With DFT (r2SCAN), we obtain for polar orthorhombic (Pca21) ZrO2 with Ba on 3.12% of the cation sites and Ta on 6.25% of the cation sites (stress-free, one quasi-random Zr29Ta2BaO64 cell, uniform polarization reversal with the polar and spacer layers swapping roles) (remark: not checked against measurements) an energy barrier to polarisation reversal, ΔE<sub>b</sub> of 34.9 meV per formula unit, an E<sub>reversed</sub> − E<sub>initial</sub> (dopants fixed in place) of -0.1 meV per formula unit and a ½ΔP on switching, c-axis component of 51.0 μC cm⁻².

With DFT (PBEsol), we obtain for w-ZnO with 12.5% Ga and 6.25% compensating vacancies on the cation sublattice (zero external stress, single Zn<sub>39</sub>Ga<sub>6</sub>O<sub>48</sub> SQS cell, lowest-lying free (unconstrained) switching path found, 48-f.u. cell) (remark: not checked against measurements) an energy barrier to polarisation reversal, ΔE<sub>b</sub> of 46.9 meV per formula unit.

With r2SCAN+rVV10, we obtain for Mg-doped wurtzite BeO with Mg on 16.7% of cation sites (stress-free, one Be<sub>40</sub>Mg<sub>8</sub>O<sub>48</sub> SQS, homogeneous ferroelectric reversal along the path through the layered-hexagonal nonpolar reference) (remark: not checked against measurements) an energy barrier to polarisation reversal, ΔE<sub>b</sub> of 251.9 meV per formula unit and an E<sub>reversed</sub> − E<sub>initial</sub> (dopants fixed in place) of 0.0 meV per formula unit.

With DFT (LDA), we obtain for the polar Pca2₁ phase of ZrO<sub>2</sub> with 3.12 cat.% Sr and 3.12 cat.% W (zero external stress, single Zr<sub>30</sub>SrWO<sub>64</sub> SQS cell, lowest-lying free (unconstrained) switching path found, 32-f.u. cell) (remark: not checked against measurements) an energy barrier to polarisation reversal, ΔE<sub>b</sub> of 17.4 meV per formula unit.

With DFT (r2SCAN), we obtain for polar orthorhombic (Pca21) HfO2 with Si on 6.25% of the cation sites and Sn on 6.25% of the cation sites (stress-free, one quasi-random Hf28Si2Sn2O64 cell, uniform polarization reversal with oxygen crossing the cation planes, through Pbcm) (remark: not checked against measurements; the polar phase is strongly distorted) an energy barrier to polarisation reversal, ΔE<sub>b</sub> of 194.6 meV per formula unit, an E<sub>reversed</sub> − E<sub>initial</sub> (dopants fixed in place) of 5.9 meV per formula unit and a ½ΔP on switching, c-axis component of 93.8 μC cm⁻².

Calculations on La-substituted polar orthorhombic ZrO<sub>2</sub> with La on 6.25% of cation sites and 1.56% of the O sites vacant to compensate it ((001) film under -1% biaxial strain, one quasirandom Zr<sub>30</sub>La<sub>2</sub>O<sub>63</sub> supercell, lowest of the unconstrained polarization-reversal paths found, 32 f.u. reversed) with DFT (r2SCAN) (remark: not checked against measurements) yield an energy barrier to polarisation reversal, ΔE<sub>b</sub> of 30.5 meV per formula unit.

With DFT (r2SCAN), we obtain for the polar Pca2₁ phase of Hf<sub>0.5</sub>Zr<sub>0.5</sub>O<sub>2</sub> with 3.12 cat.% Ga and 3.12 cat.% P (fully relaxed, one Hf<sub>15</sub>Zr<sub>15</sub>GaPO<sub>64</sub> SQS, uniform switching through the tetragonal P4_2/nmc structure) (remark: not checked against measurements; the tetragonal structure is distorted) an energy barrier to polarisation reversal, ΔE<sub>b</sub> of 41.1 meV per formula unit, an E<sub>reversed</sub> − E<sub>initial</sub> (dopants fixed in place) of -7.4 meV per formula unit and a ½ΔP on switching, c-axis component of 42.1 μC cm⁻².

With DFT (LDA), we obtain for Dy-doped wurtzite AlN with Dy on 25% of cation sites (zero external stress, single Al<sub>36</sub>Dy<sub>12</sub>N<sub>48</sub> SQS cell, lowest-lying free (unconstrained) switching path found, 48-f.u. cell) (remark: not checked against measurements) an energy barrier to polarisation reversal, ΔE<sub>b</sub> of 64.4 meV per formula unit.

Calculations on Sc-substituted polar orthorhombic HfO<sub>2</sub> with Sc on 6.25% of cation sites and 1.56% of the O sites vacant to compensate it (biaxially strained (-3%) (111) film, single Hf<sub>30</sub>Sc<sub>2</sub>O<sub>63</sub> SQS, coherent polarization reversal, O-crossing path through Pbcm (cation planes traversed)) with DFT (LDA) (remark: not checked against measurements) yield an energy barrier to polarisation reversal, ΔE<sub>b</sub> of 130.8 meV per formula unit, an E<sub>reversed</sub> − E<sub>initial</sub> (dopants fixed in place) of 10.0 meV per formula unit and a ½ΔP on switching, c-axis component of 67.5 μC cm⁻².

With DFT (LDA), we obtain for polar orthorhombic (Pca21) ZrO2 with Ti on 12.5% of the cation sites ((111) film at 0% biaxial strain, one quasi-random Zr28Ti4O64 cell, lowest unconstrained path found for polarization reversal in 32 formula units) (remark: not checked against measurements) an energy barrier to polarisation reversal, ΔE<sub>b</sub> of 26.4 meV per formula unit.

With DFT (r2SCAN), we obtain for polar orthorhombic ZrO<sub>2</sub> (S.G. 29, Pca21), 3.12% O site vacancies, uncompensated ((001) film, in-plane strain 0% (biaxial), Zr<sub>32</sub>O<sub>62</sub> cell, uniform P → −P path via the tetragonal structure) (remark: not checked against measurements) an energy barrier to polarisation reversal, ΔE<sub>b</sub> of 43.4 meV per formula unit, an E<sub>reversed</sub> − E<sub>initial</sub> (dopants fixed in place) of 0.1 meV per formula unit and a ½ΔP on switching, c-axis component of 53.7 μC cm⁻².

Calculations on Ba-substituted polar orthorhombic ZrO<sub>2</sub> with Ba on 6.25% of cation sites and 3.12% of the O sites vacant to compensate it (biaxially strained (0%) (001) film, single Zr<sub>30</sub>Ba<sub>2</sub>O<sub>62</sub> SQS, coherent polarization reversal, O-crossing path through Pbcm (cation planes traversed)) with DFT (r2SCAN) (remark: not checked against measurements) yield an energy barrier to polarisation reversal, ΔE<sub>b</sub> of 124.5 meV per formula unit, an E<sub>reversed</sub> − E<sub>initial</sub> (dopants fixed in place) of 0.1 meV per formula unit and a ½ΔP on switching, c-axis component of 61.5 μC cm⁻².

Calculations on the polar Pca2₁ phase of ZrO<sub>2</sub> with 3.12 cat.% La and 3.12 cat.% V (stress-free, one Zr<sub>30</sub>LaVO<sub>64</sub> SQS, homogeneous ferroelectric reversal, oxygen shifting across the cation planes via the Pbcm phase) with DFT (LDA) (remark: not checked against measurements) yield an energy barrier to polarisation reversal, ΔE<sub>b</sub> of 115.9 meV per formula unit, an E<sub>reversed</sub> − E<sub>initial</sub> (dopants fixed in place) of -2.4 meV per formula unit and a ½ΔP on switching, c-axis component of 70.2 μC cm⁻².

Calculations on Sr-substituted polar orthorhombic Hf<sub>0.25</sub>Zr<sub>0.75</sub>O<sub>2</sub> with Sr on 3.12% of cation sites and 1.56% of the O sites vacant to compensate it (zero external stress, single Zr<sub>24</sub>Hf<sub>7</sub>SrO<sub>63</sub> SQS cell, lowest-lying free (unconstrained) switching path found, 32-f.u. cell) with r2SCAN+rVV10 (remark: not checked against measurements) yield an energy barrier to polarisation reversal, ΔE<sub>b</sub> of 34.8 meV per formula unit.

Calculations on wurtzite-structure GaN containing 8.33 at.% magnesium and 8.33 at.% hafnium relative to total cations ((0001) film under +2% biaxial strain, one quasirandom Ga<sub>40</sub>Mg<sub>4</sub>Hf<sub>4</sub>N<sub>48</sub> supercell, lowest of the unconstrained polarization-reversal paths found, 48 f.u. reversed) with DFT (PBEsol) (remark: not checked against measurements) yield an energy barrier to polarisation reversal, ΔE<sub>b</sub> of 87.6 meV per formula unit.

With DFT (PBEsol), we obtain for Sr-substituted polar orthorhombic HfO<sub>2</sub> with Sr on 6.25% of cation sites and 3.12% of the O sites vacant to compensate it ((111) film, 0% biaxial strain, Hf<sub>30</sub>Sr<sub>2</sub>O<sub>62</sub> SQS cell, homogeneous polarization switching with polar and spacer layers interchanged) (remark: not checked against measurements) an energy barrier to polarisation reversal, ΔE<sub>b</sub> of 65.3 meV per formula unit, an E<sub>reversed</sub> − E<sub>initial</sub> (dopants fixed in place) of 53.9 meV per formula unit and a ½ΔP on switching, c-axis component of 46.5 μC cm⁻².

Calculations on Er-substituted polar orthorhombic HfO<sub>2</sub> with Er on 6.25% of cation sites and 1.56% of the O sites vacant to compensate it ((001) film under -2% biaxial strain, one quasirandom Hf<sub>30</sub>Er<sub>2</sub>O<sub>63</sub> supercell, lowest of the unconstrained polarization-reversal paths found, 32 f.u. reversed) with r2SCAN+rVV10 (remark: not checked against measurements; the path passes a structure below both polar states) yield an energy barrier to polarisation reversal, ΔE<sub>b</sub> of 30.0 meV per formula unit.

With DFT (PBEsol), we obtain for polar orthorhombic (Pca21) ZrO2 with Ga on 6.25% of the cation sites and compensating vacancies on 1.56% of the O sites ((001) film at -3% biaxial strain, one quasi-random Zr30Ga2O63 cell, uniform polarization reversal with oxygen crossing the cation planes, through Pbcm) (remark: not checked against measurements) an energy barrier to polarisation reversal, ΔE<sub>b</sub> of 89.5 meV per formula unit, an E<sub>reversed</sub> − E<sub>initial</sub> (dopants fixed in place) of 11.7 meV per formula unit and a ½ΔP on switching, c-axis component of 69.3 μC cm⁻².

Calculations on the polar Pca2₁ phase of HfO<sub>2</sub> with 3.12 cat.% La and 3.12 cat.% P (fully relaxed, one Hf<sub>30</sub>LaPO<sub>64</sub> SQS, uniform switching through the tetragonal P4_2/nmc structure) with r2SCAN+rVV10 (remark: not checked against measurements; the tetragonal structure is distorted) yield an energy barrier to polarisation reversal, ΔE<sub>b</sub> of 37.9 meV per formula unit, an E<sub>reversed</sub> − E<sub>initial</sub> (dopants fixed in place) of -12.4 meV per formula unit and a ½ΔP on switching, c-axis component of 46.5 μC cm⁻².

Calculations on wurtzite GaN with Ca on 16.7% of the cation sites and Nb on 8.33% of the cation sites (stress-free, one quasi-random Ga36Ca8Nb4N48 cell, lowest unconstrained path found for polarization reversal in 48 formula units) with DFT (PBEsol) (remark: not checked against measurements) yield an energy barrier to polarisation reversal, ΔE<sub>b</sub> of 79.2 meV per formula unit.

With HSE06 on r2SCAN+rVV10 geometries, we obtain for Ca-substituted polar orthorhombic Hf<sub>0.5</sub>Zr<sub>0.5</sub>O<sub>2</sub> with Ca on 6.25% of cation sites and 3.12% of the O sites vacant to compensate it ((001) film, 0% biaxial strain, Hf<sub>15</sub>Zr<sub>15</sub>Ca<sub>2</sub>O<sub>62</sub> SQS cell, homogeneous polarization switching with polar and spacer layers interchanged) (remark: not checked against measurements) an energy barrier to polarisation reversal, ΔE<sub>b</sub> of 55.1 meV per formula unit.

With HSE06 on r2SCAN+rVV10 geometries, we obtain for Pca2₁ ZrO<sub>2</sub> with 12.5% Ce on the cation sites ((001) film, 0% biaxial strain, Zr<sub>28</sub>Ce<sub>4</sub>O<sub>64</sub> SQS cell, homogeneous polarization switching with polar and spacer layers interchanged) (remark: not checked against measurements) an energy barrier to polarisation reversal, ΔE<sub>b</sub> of 25.0 meV per formula unit.

With DFT (PBEsol), we obtain for wurtzite-structure AlN containing 8.33 at.% calcium and 8.33 at.% hafnium relative to total cations ((0001) film under -2% biaxial strain, one quasirandom Al<sub>40</sub>Ca<sub>4</sub>Hf<sub>4</sub>N<sub>48</sub> supercell, lowest of the unconstrained polarization-reversal paths found, 48 f.u. reversed) (remark: not checked against measurements) an energy barrier to polarisation reversal, ΔE<sub>b</sub> of 77.1 meV per formula unit.

With HSE06 on r2SCAN+rVV10 geometries, we obtain for Pca2₁ ZrO<sub>2</sub> with 6.25% La on cation sites and 3.12% Cl on anion sites (fully relaxed, one Zr<sub>30</sub>La<sub>2</sub>O<sub>62</sub>Cl<sub>2</sub> SQS, uniform switching through the tetragonal P4_2/nmc structure) (remark: not checked against measurements) an energy barrier to polarisation reversal, ΔE<sub>b</sub> of 67.3 meV per formula unit.